DFT results

Crystal; Theory; Density of states within about 0.2 eV of the Fermi level [states/eV per atom]; Mean Fermi velocity [10⁵ m/s]
tetra-auricupride (CuAu); DFT-PBEsol; 0.306; 10.71